Computed values

| compound | space group | theory | result |
|---|---|---|---|
| C14H11ClO2 | P-1, #2 | r2SCAN+rVV10 | energy above hull 197 meV/atom; cohesive energy 5.18 eV/atom; density 1.51 g/cm³ |
| CeF8NaSr2 | I-4m2, #119 | r2SCAN+U | energy above hull 17 meV/atom; density 4.36 g/cm³ |